Computed values

[r2SCAN+rVV10, averaged at 300 K] rutile-type ZrO2 (P42/mnm): mean hole mass = 1.92 mₑ
[r2SCAN, against HSE06's band edges] vacancy-ordered double perovskite PtCs2I6, H_i center: defect's donor level, below the conduction-band bottom = 0.74 eV, defect's acceptor level, above the valence-band top = 0.62 eV, defect's deepest level, from the nearer band edge = 0.62 eV, formation energy of interstitial H⁺ at the valence-band top = 0.81 eV
[r2SCAN+rVV10] ZrSeS (Imma): net moment = 0.00 μB per atom
[r2SCAN meta-GGA] Pd2Sn3 (P63/mmc): density = 8.79 g/cm³, energy above competing phases = 3 meV/atom, cohesive energy = 4.00 eV/atom, states at Fermi level = 0.30 per eV per atom
[r2SCAN meta-GGA] Ga2BeSm2O7 (P-421m): density = 6.25 g/cm³
[r2SCAN meta-GGA] Zr4HgN3(10-12) slab (P63/mmc): work function = 3.27 eV
[optB86b-vdW] PbBi5O7(NO3)4F (P1), no spin: volume = 13.0 Å³ per atom
[r2SCAN+U+rVV10] MoLiF7 (P213): volume = 12.5 Å³ per atom
[r2SCAN meta-GGA] LiSiB6 (Cmce): density = 2.36 g/cm³, energy above competing phases = -67 meV/atom, cohesive energy = 5.63 eV/atom
[r2SCAN meta-GGA] Ba2ZnO3 (C2/c): density = 6.17 g/cm³, energy above competing phases = -28 meV/atom, cohesive energy = 4.80 eV/atom
[r2SCAN meta-GGA] Cu2SiSe3 (Cc): bulk modulus = 70 GPa
[r2SCAN meta-GGA] Rh2SmGe2 (P4/nmm): energy of formation = -0.94 eV per atom
[r2SCAN meta-GGA] Mo6Mg4O15 (Fmm2): density = 5.50 g/cm³, energy above competing phases = 109 meV/atom, cohesive energy = 5.62 eV/atom
[r2SCAN meta-GGA] Sc8Ca2N9(0001) slab (R-3m): work function = 4.02 eV
[r2SCAN meta-GGA] Sn2V2Ti7C8 (P-3m1), face: (0 1 7): share of the equilibrium shape on {017} = 50 %
[r2SCAN+rVV10] Li2Sb(AsF6)F6 (R-3): energy of formation = -2.70 eV per atom